First-principles data

CdPb₂SeTe₂(110) [C2/m], film 8.3 angstroms in thickness by HSE06 hybrid DFT => mean nearest-neighbour (NN) spacing 2.809 Å, separation of the film's two opposite outermost atomic planes 7.161 Å, minimum atomic pair distance r_min 2.676 Å
Pt₄Rh₅CuRu₁₀ [Pm], short dopant–dopant distance by HSE06 hybrid DFT (remark: doubtful: it includes the strain energy of another functional's geometry) => pair interaction energy (negative = attractive) 0.148 eV
InSbSe₃, 2D sheet by DFT-LDA (remark: doubtful) => ionization potential 5.5 eV
3R-AlAgO₂, Zn_{Ag} center, 1-in-7 replacement by MACE-MPA-0 (machine-learned potential) => ΔE_sub -0.7 eV
HfPt6Ga [P4/mmm], neutral N interstitial, 32-atom cell, from the pure elements by DFT (PBEsol) => defect formation energy 2.7 eV
HgAg₂GeTeS₃ [P1] by HSE06 hybrid DFT (remark: doubtful: it includes the strain energy of another functional's geometry) => mixing energy relative to Ag₂HgGeTe₄ and Ag₂HgGeS₄ in the I-4 structure 20.95 meV per atom
GaCo₄Mn₃(100) [I4/mmm], film 7.9 angstroms in thickness by r²SCAN+rVV10 (remark: doubtful: it includes the strain energy of another functional's geometry) => specific surface energy 2.5 J/m^2
ZnMoO4 [P2/c], Mn substituting for Zn, 1 in 4 by r2SCAN meta-GGA => net μ_spin per cell 5 μ_B, largest on-site spin moment 4.142 μ_B
Cs₂AsF₅(100) [I4mm], film 16.5 angstroms in thickness by DFT (PBEsol) => electron affinity χ 1.7 eV
TeSe₅(100) [C2], film 15.8 angstroms in thickness by HSE06@PBE => calculated lowest direct band-gap energy E_dir 1.063 eV
Mo₃TaSe₆Te₂ [Cm], neutral V_{Te} center (next to 1 Mo and 2 Ta), 24-site supercell, all Δμ = 0 relative to the elemental phases by rev-vdW-DF2 (remark: doubtful: it includes the strain energy of another functional's geometry) => defect formation energy 1.8 eV
IrSrBN(100) [P4/nmm], film 9.4 angstroms in thickness by DFT (PBEsol) => specific surface energy 1.7 J/m^2
Ga₄NiRh₃Ca₂ [P-4m2], neutral Rh_{Ga} center (site 3 of 3), 30-atom supercell by r2SCAN meta-GGA => near-Fermi-level density of states (DOS, window half-width ≈ 0.4 eV) 0.468 states/eV per atom
CuScOS(101) [P4/nmm], film 16.5 angstroms in thickness by r2SCAN meta-GGA => specific surface energy 0.3 J/m^2
HfScN(11-20) [P3m1], film 8.0 angstroms in thickness by r2SCAN meta-GGA => near-Fermi-level density of states (DOS, window half-width ≈ 0.2 eV) 0.775 states/eV per atom
ordered Mg₀.₂₅Cd₀.₇₅S [P3m1], Cu_{Mg} center, 1-in-4 replacement by HSE06 hybrid DFT (remark: doubtful: it includes the strain energy of another functional's geometry) => ΔE_sub 3.4 eV